## In3GaAl2P6 in P-4m2
PET-OMAD-S+D3(BJ) (machine-learned potential) results
remark: without LO-TO splitting
highest phonon wavenumber at q = 0 (without LO–TO splitting): 447 cm-1

## SnSi3 in P-3m1
r2SCAN results
remark: without LO-TO splitting
highest phonon wavenumber at q = 0 (without LO–TO splitting): 483 cm-1

## Li2Ga2SeTe3 in C2
r2SCAN results
remark: without LO-TO splitting
highest phonon wavenumber at q = 0 (without LO–TO splitting): 333 cm-1

## AgGa2AsSe2 in I-4m2
PBEsol results
Voigt–Reuss–Hill shear modulus: 23.68 GPa
E_VRH: 63.04 GPa
elastic stiffness coefficient c11: 100.8 GPa
elastic stiffness coefficient c12: 31.24 GPa
elastic stiffness coefficient c13: 51.53 GPa
elastic stiffness coefficient c33: 90.79 GPa